First-principles data

compound & symmetry & case & functional & remark & result \\
\hline
a-In–Ga–Zn–O with cation ratio In:Ga:Zn = 1:3:6 & - & Zn atom (bonded to 4 O at 1.90 to 2.06 Å), pristine, quenched model 7 & r2SCAN with semicore states & such values missed their lab check; a learned potential made the glass & ⁶⁷Zn NQCC (C_Q) 25.5 MHz \\
intermediate in the gas-phase exchange of ligands between Rh(CH₃)₃F₃ and Al(CH₃)₃ to give Rh(CH₃)₄F₂ and Al(CH₃)₂F & - & doublet, whose only reacting bonds are the old Rh-F and the new Al-F & ωB97X-D3(BJ) & - & d(Rh–F) for the bond broken by the reaction 2.22 Å; MBO of the Rh–F bond that breaks in the reaction 0.22; d(Al–C) for the bond broken by the reaction 5.16 Å; MBO of the Al–C bond that breaks in the reaction 0.00; Rh–C distance (bond formed in the reaction) 4.33 Å; Mayer bond order of the new Rh–C bond made by the reaction 0.02 \\
Ag & Fm-3m & Nb migration by the vacancy mechanism, path: the lowest for long-range travel, on Ag's site, paired with a vacancy of Ag & DFT-r2SCAN & a rival form or path lies close; the same calculation in PBEsol missed its lab check & ΔVm (> 0 if the migration barrier rises under compression) 1.9 Å^3; strain derivative of the migration barrier for biaxial strain in the (111) plane (tensile positive), minimum over orientations -36 meV/%; dE_m/dε for in-plane biaxial strain, (111) plane (ε > 0 in tension, max. over orientations) 10 meV/%; lower limit over orientations of the slope of hopping barrier versus tensile strain, uniaxial loading along [100] -61 meV/%; largest (most positive) strain coefficient of the migration energy among orientations, under uniaxial tension along [100] 28 meV/% \\
rock-salt MgO & - & defect pair of N incorporated on the O sublattice and Ga incorporated on the Mg sublattice, charge +1, spin 1/2, about C2v symmetry, nucleus: Mg with 5 O at 2.04 to 2.13 Å and 1 N at 2.17 Å, 2.17 Å from the atom with the most spin, mean of 4 alike & r2SCAN on HSE06 geometries & - & N↑ − N↓ in the atom's Voronoi cell 0.013 electrons \\
hydroxylated m-HfO₂(-111) (2.3 terminal OH, 2.3 bridging OH and 2.3 H₂O per nm²) & - & reaction O-H* + Sn(NMe2)4 → O-Sn(NMe2)3* + HNMe2 (first ligand exchange), 1.31 nm² slab cell & RPBE//r2SCAN+rVV10 & r2SCAN+rVV10 missed its lab check on barriers; a barrierless path may exist & transition-state energy relative to the adsorbed state 0.13 eV; energy of the transition state above the separated reactants 1.04 eV; backward barrier from the adsorbed products 0.12 eV \\
amorphous InGaZnO₄ & - & O atom (neighbours Ga at 1.85 Å (which has 4 O), Ga at 1.85 Å (3 O), In at 2.14 Å (6 O); 2.84 Å from the defect) at an O vacancy holding one H (charge 0; as H on metal; the missing O was bonded to 1 In, 1 Ga and 2 Zn; nearest metals Ga at 2.0 Å, Zn at 2.2 Å, In at 2.3 Å, Zn at 2.4 Å and In at 3.5 Å) & LAK on r2SCAN geometries & not checked against measurements; a learned potential made the glass; it may ionize in a larger cell; this form is never the stable one in HSE06 & ¹⁷O a_iso -58.4 MHz; oxygen-17 principal hyperfine parameter A of smallest magnitude -50.2 MHz; intermediate-magnitude ¹⁷O A-tensor principal component -50.5 MHz; principal ¹⁷O HFCC (largest in magnitude) -74.6 MHz \\
surface step Ti(C₆H₆)₂* → Ti(C₆H₆)* + C₆H₆* on Si-terminated C54-TiSi₂(111) with a preadsorbed CH₃ coverage of 7.7 nm⁻² & - & simulation cell of 1.82 nm² in the surface plane & rev-vdW-DF2 & the surface itself rearranges & r(Ti···C) of the scissile bond in the transition structure 3.06 Å; magnitude of the imaginary frequency at the transition state in the rigid-slab approximation 23 cm⁻¹; q_Bader(ads) at the TS 0.66 e; ΔE_ZPE‡ for the forward reaction 0.03 eV \\
diamond-cubic Ge & Fd-3m & defect pair of a substitutional N atom and a substitutional Al atom, lowest-energy configuration for each charge state & DD-r2SCAN & - & transition level (0/-2) above Ev 0.41 eV; pressure coefficient of the energy separation from the VBM up to the (0/-2) level 25 meV/GPa; d[EC − ε(0/-2)]/dP 24 meV/GPa \\
α-Al2O3 & R-3c & Ga on Al's site next to Hf on Al's site, charge 0, spin 1/2, about C3 symmetry, nucleus: O with 2 Al at 1.80 Å and 1 Hf at 2.04 Å, 2.42 Å from the atom with the most spin, mean of 3 alike & PBEsol on HSE06 geometries & this charge is never the stable one & isotropic hyperfine interaction with the oxygen-17 nucleus -49.2 MHz; anisotropic part b of the ¹⁷O hyperfine interaction (A∥ = a_iso + 2b) -14.6 MHz; oxygen-17 quadrupole coupling constant (QCC) -2.72 MHz; N↑ − N↓ in the atom's Voronoi cell 0.102 electrons \\
near-interfacial O_i defect in an a-HfO₂/a-InGa₃Zn₂O₈ stack & - & a-HfO₂, 0.7 Å from interface 1, 2 O (q = +2) or 2 Hf + 2 Zn (q = -2) neighbors, EF at a-InGa₃Zn₂O₈ VBM, chemical potential from the O₂ molecule & DFT-r2SCAN & one site in one model; includes a wider rearrangement of the stack; not converged with the cell's size; not checked against measurements & defect formation energy in charge state 0 0.72 eV \\
4H-SiC & P6₃mc & defect pair of vanadium incorporated on the Si sublattice and a Si-on-C antisite, 4H polytype, 0 charge state, Cs symmetry close to C_3v & DFT-r2SCAN & - & average distance between the defect Si atom and 3 neighboring Si atoms 2.182 Å; total spin magnetic moment 1 μ_B \\
clean cubic TaN(100) in a distorted geometry & - & C atom (bonded to 3 H and Al, and to Ta of the surface) of intact adsorbed AlMe2Cl, adsorption density 0.65 nm⁻² & r2SCAN+rVV10 & the thin slab distorts; the surface is metastable, as it has a lower form & d_C-H 1.10 Å; d_C-Al 2.01 Å; bond length between adsorbate C and surface Ta 2.61 Å; height relative to the topmost heavy atom of the surface before adsorption 2.0 Å \\